Simulation summary

compound; method; maximum long-time d-shell magnetic moment in the paramagnetic phase [μB]; largest unscreened (instantaneous) d-shell local moment [μB]; mass enhancement m*/m
Cr2GaC MAX phase; PBEsol+DMFT; 0.384; 1.956; 1.369